Calculated properties

Q: What does rev-vdW-DF2 give for the (11-20) surface of TaNbCN [P3m1] (4.5 Å thick film)?
A: The average DOS within approximately ±0.2 eV of the Fermi level is 0.675 states/eV per atom.

Q: What does r2SCAN+SOC give for the Ca_{i}⁰ defect in Ca2TiRh4As3 [P-4m2] (calculated in a cell of 30 atoms)?
A: The average DOS within approximately ±0.4 eV of the Fermi level is 0.525 states/eV per atom.

Q: What does HSE06 give for the Ta_{Hf} defect in HfZr4Zn5 [P4/mmm] (1-in-4 replacement) (remark: doubtful: it includes the strain energy of another functional's geometry)?
A: The energy of substitution is 0.93 eV.

Q: What does r2SCAN give for luzonite Cu3AsS4?
A: The average DOS within approximately ±0.4 eV of the Fermi level is 0.181 states/eV per atom.

Q: What does PET-OMat-S (machine-learned potential) give for PtNiO2 [R-3m] (remark: not the ground state)?
A: The V/N is 11.2 A^3/atom.

Q: What does PBEsol give for the (100) surface of KHSe3 [P-1] (12.6 Å film)?
A: The slab thickness between the outermost nuclei is 10.77 angstrom and the shortest nearest-neighbor distance is 1.503 angstrom.

Task: estimate the PBEsol result for the Al_{Zn} defect in BeZn3S4 [P-43m] (1-in-12 replacement).
Answer: energy of substitution 1.41 eV

Q: What does PBEsol give for the V_{Pd}⁰ defect (site 2 of 4) in Nb2Pd9Zn [P4/mmm] (calculated in a cell of 24 atoms) (remark: doubtful: the average over energy may be far from the value at the Fermi level itself, and can even change the other way)?
A: The average DOS within approximately ±0.4 eV of the Fermi level is 0.494 states/eV per atom.

Q: What does PBEsol+D3(BJ) give for Cd substituting for Ga in In5GaTeSe5 [P3m1] (1 in 4) (remark: doubtful: the moment doesn't fit the electron count, so bands are partly filled on this k-mesh)?
A: The cell spin magnetic moment is 0.684 μ_B and the maximum spin magnetic moment on a single atom is 0.044 μ_B.

Q: What does PBEsol give for Ca6SiGeO2 [Fm-3m]?
A: The K_0 is 64 GPa.

Task: estimate the HSE03 result for the (110) surface of HfRhPdSn [F-43m] (9.2 Å thick film).
Answer: electron work function 4.17 eV

Q: What does r2SCAN give for SnGe2SiO8 [P2/m]?
A: The V/N is 9.6 A^3/atom.

Task: estimate the r2SCAN result for Rb2MnHgCl6 [Fm-3m] (remark: not the ground state).
Answer: magnetic moment per atom 0.50 μB per atom

Q: What does SOGGA give for Co3PdNi4 [R3m]?
A: The average DOS within approximately ±0.4 eV of the Fermi level is 1.258 states/eV per atom, the spin polarization ratio near the Fermi energy is -63.90 % and the maximum spin magnetic moment on a single atom is 1.773 μ_B.

Task: estimate the HSE06 result for the (001) surface of TiPdP [Pnma] (3.6 Å thick film).
Answer: electron work function 3.26 eV

Q: What does optPBE-vdW give for Ti4N [Pm-3m]?
A: The ΔH_f is -0.79 eV per atom.

Task: estimate the PBEsol result for the Hf_{La} defect (next to 3 Pt) in La8IrPt5 [I-4] (6.25% Hf substitution).
Answer: average DOS within approximately ±0.4 eV of the Fermi level 0.829 states/eV per atom

Task: estimate the PBEsol result for Ba3Zn2Sn2Pb2 [Cm].
Answer: average DOS within approximately ±0.4 eV of the Fermi level 0.352 states/eV per atom and mixing enthalpy with respect to C2/m Ba3Zn2Sn4 and C2/m Ba3Zn2Pb4 6.052 meV atom⁻¹

Task: estimate the PBEsol+D3(BJ) result for the Br_{Se} defect (site 4 of 4) in InGa2TeSe2 [P1] (1-in-12 replacement).
Answer: theoretical largest E_g near the Fermi energy 0.446 eV and theoretical energy separation between the highest filled and lowest empty states 0.000 eV

Q: What does vdW-DF3-opt1 give for BaSrMgPd [R3m]?
A: The average DOS within approximately ±0.4 eV of the Fermi level is 0.776 states/eV per atom.

Task: estimate the TM result for the (001) surface of YbPtGe [Pnma] (14.9 Å thick film) (remark: doubtful).
Answer: average DOS within approximately ±0.2 eV of the Fermi level 0.503 states/eV per atom

Q: What does MS-PBEl give for Ca2Ag4Sn3Ge [Amm2]?
A: The average DOS within approximately ±0.4 eV of the Fermi level is 0.355 states/eV per atom.

Task: estimate the HSE06 result for Mg2Cd3S2Te3 [I-4m2].
Answer: theoretical bandgap energy 2.07 eV

Task: estimate the HSE06 result for Bi substituting for Cu (site 2 of 2) in BaCu3O4 [Cmmm] (1 in 12) (remark: doubtful).
Answer: cell spin magnetic moment 4 μ_B and maximum spin magnetic moment on a single atom 0.642 μ_B

Q: What does PBEsol give for BaGa2Se4 [Cccm]?
A: The electron band mass is 0.35 m_0.

Task: estimate the r2SCAN result for the (110) surface of AuSn4 [I4_1/a] (4.4 Å thick film).
Answer: electron work function 4.32 eV

Task: estimate the r2SCAN+SOC result for the (100) surface of HfTi2Al2 [P4/mbm] (7.4 Å thick film).
Answer: average DOS within approximately ±0.2 eV of the Fermi level 1.087 states/eV per atom

Q: What does rev-vdW-DF2 give for the (11-20) surface of LaAlSi2 [P-3m1] (4.2 Å thick film)?
A: The average DOS within approximately ±0.2 eV of the Fermi level is 0.592 states/eV per atom.

Task: estimate the SevenNet-0 (machine-learned potential) result for the Cr_{Al} defect in Fe3Al [Fm-3m] (1-in-8 replacement).
Answer: energy of substitution 1.15 eV

Task: estimate the LDA result for Mg6CdZnO8 [C2/m].
Answer: theoretical largest E_g near the Fermi energy 2.741 eV and theoretical energy separation between the highest filled and lowest empty states 2.741 eV

Q: What does r2SCAN+SOC give for the Hg_{In} defect in AuAg2In [P4/mmm] (1-in-8 replacement)?
A: The average DOS within approximately ±0.4 eV of the Fermi level is 0.304 states/eV per atom.

Q: What does HSE06 give for Ni substituting for Cr in A15 Cr3Rh [Pm-3n] (1 in 24) (remark: doubtful: the cells may differ in a second way, such as a distortion that only some of them made, so their differences needn't come from the stated change)?
A: The energy of substitution is -1.65 eV.